Calculated properties

Task: estimate the r2SCAN+rVV10 with HSE06 band edges result for a cubic KCl(100)/tetragonal SnO2(100) stack.
Answer: VBO (KCl − SnO2) 0.283 eV and CBO (KCl − SnO2) 4.02 eV

Q: What does r2SCAN+rVV10 give for M'-type GdTaO4(010) deposited on cubic ZnS(110)?
A: The separation work is 0.614 J/m², the minimum distance across the interface d_min is 2.05 Å and the interfacial dipole is -0.691 eV.

Q: What does r2SCAN+rVV10 give for P-3m1 Sb2Te(0001) on P6322 BaAl2O4(0001)?
A: The minimum distance across the interface d_min is 2.82 Å and the interfacial dipole is -0.0122 eV.

Task: estimate the r2SCAN+rVV10 with HSE06 band edges result for the interface between Pd(001) and Bi2O3(010).
Answer: n-type Schottky barrier height 1.67 eV